At the r²SCAN+SOC level, NaNdSe2 (space group R-3m) shows an intrinsic carrier density at 900 K of 7.5e+14 cm^-3.